Calculated properties

Cs2VBr6 (Fm-3m), Sb substituting for V, 1 in 4 | GGA-PBEsol | net spin magnetic moment per cell: 2 μ_B | maximum spin magnetic moment on a single atom: 0.945 μ_B
tetragonal Zn₂AuBaGe (I4mm) | PBEsol+D3(BJ) | D(E) averaged from about 0.4 eV below to about 0.4 eV above EF: 0.389 states/eV per atom
monoclinic ZnSnO₂ (Pm), (010) surface plane, 11.9 Å thin film | r²SCAN | ionization potential (IP): 4.50 eV
rhombohedral CoFe₃Mn₃ (R3m), (112̄0) surface plane, 3.6 Å thin film | GGA-PBEsol (remark: not the ground state; doubtful) | surface energy σ: 3.11 J m-2
Cs2ThBr5I (I4mm) | DD-RSH-CAM | calculated largest gap near EF: 6.377 eV | calculated energy separation between the highest filled and lowest empty states: 6.377 eV
tetragonal Al₉CuAgPt (P4mm), neutral Al antisite on the Pt site, 48-atom supercell | HSE06 | D(E) averaged from about 0.4 eV below to about 0.4 eV above EF: 0.251 states/eV per atom
Rb2NaRhF6 (Fm-3m), (110) surface, 9.0 Å film | N12 (remark: doubtful: it includes the strain energy of another functional's geometry) | surface energy σ: 0.40 J m-2
TiV6Mo5 (Cmmm), (010) surface, 6.5 Å film | HSE06 | E_vac − EF: 4.88 eV
triclinic Bi₂Y₆Sb₃Te (P1̄), W substitutional on Sb (site 1 of 2), 1/9 substitution | GGA-PBEsol | substitutional energy: 6.64 eV
tetragonal InSrP (P4/nmm), (100) surface plane, 10.7 Å thin film | TASK | D(E) averaged from about 0.2 eV below to about 0.2 eV above EF: 0.260 states/eV per atom
Y2FeGa6 (Fm-3m) | HSE06 | D(E) averaged from about 0.4 eV below to about 0.4 eV above EF: 0.300 states/eV per atom | spin polarization P close to the Fermi level: 0.74 % | maximum spin magnetic moment on a single atom: 2.907 μ_B
monoclinic RhLaSr₂ (Cm), neutral Rh self-interstitial, 36-atom supercell, referenced to the pure elements | HSE06 (remark: doubtful: it includes the strain energy of another functional's geometry) | defect formation energy: -1.41 eV
NiCuIn4 (P4/mmm) | PET-OMat-S (machine-learned potential) | ΔHf: -0.08 eV atom⁻¹
trigonal Mn₂TiS₆ (P3̄m1) | PBEsol+DMFT | largest long-lived d-shell local moment in the paramagnetic state: 2.996 μ_B | max. d-shell μ_inst: 3.255 μ_B
monoclinic Au₂Pd₆Zr (C2/m) | r²SCAN | mean atomic volume: 16.0 Å^3/atom
orthorhombic InSc₂Mg (Pmmm), (110) surface plane, 5.2 Å thin film | r²SCAN | E_vac − EF: 3.76 eV
tetragonal CuAgScY (P4mm), neutral Sc monovacancy, 32-atom supercell, referenced to the pure elements | GGA-PBEsol | defect formation energy: 1.49 eV
monoclinic ZnHg₃CdS₅ (Cm), Ag substitutional on Hg (site 3 of 3), 1/9 substitution | PET-MAD-S 1.6+D3(BJ) (machine-learned potential) | substitutional energy: 0.66 eV
MgLa2HfO6 (R-3), (11-20) surface, 11.4 Å film | HSE06 | calculated lowest direct band-gap energy E_dir: 5.226 eV
L10 AuCu (P4/mmm), Sn substituting for Au, 1 in 16 | BEEF-vdW | D(E) averaged from about 0.4 eV below to about 0.4 eV above EF: 0.282 states/eV per atom
YAu8Al2 (C2/m), (110) surface, 12.1 Å film | SG4 | D(E) averaged from about 0.2 eV below to about 0.2 eV above EF: 0.360 states/eV per atom
monoclinic Bi₂Sb₂SeTe₅ (C2/m) | r2SCAN+D3(BJ) | calculated largest gap near EF: 0.224 eV | calculated energy separation between the highest filled and lowest empty states: 0.224 eV
orthorhombic Ag₃PSe₄ (Pmn2₁), (100) surface plane, 3.9 Å thin film | rVV10 | ionization potential (IP): 5.41 eV
monoclinic ordered InAs₀.₂Sb₀.₈ (Cm), neutral Sb monovacancy (site 1 of 4), 30-atom supercell | HSE06 | calculated largest gap near EF: 0.363 eV | calculated energy separation between the highest filled and lowest empty states: 0.000 eV
Zr3Nb2Sn3 (P63/mcm), neutral Nb vacancy, 32-atom cell, from the pure elements | GGA-PBEsol | defect formation energy: 1.64 eV
Cs2WBr6 (Fm-3m), (111) surface, 12.2 Å film | r²SCAN | D(E) averaged from about 0.2 eV below to about 0.2 eV above EF: 1.458 states/eV per atom
trigonal Al₂Co₃Hf (P3̄m1), Ga substitutional on Co (next to 4 Al and 4 Hf), 1/18 substitution | r²SCAN (remark: doubtful) | substitutional energy: 0.93 eV
orthorhombic Cu₃FeSc₄ (Pmmm) | PET-OMat-S (machine-learned potential) | mean atomic volume: 16.7 Å^3/atom
tetragonal Sc₄CS₃ (I4/mmm) | BLYP (remark: doubtful: it includes the strain energy of another functional's geometry) | ΔHf: -1.61 eV atom⁻¹
monoclinic CaRbBrI₂ (P2₁/m), Se substitutional on Br, 1/6 substitution | r2SCAN+D3(BJ)-ATM | net spin magnetic moment per cell: 1 μ_B
trigonal SiC (P3m1), Se substitutional on C (site 5 of 5), 1/20 substitution | LDA (remark: doubtful: it includes the strain energy of another functional's geometry) | substitutional energy: 3.50 eV
HfZrO4 (I41/a), neutral O vacancy, 24-atom cell | mBJ | calculated largest gap near EF: 2.770 eV | calculated energy separation between the highest filled and lowest empty states: 1.941 eV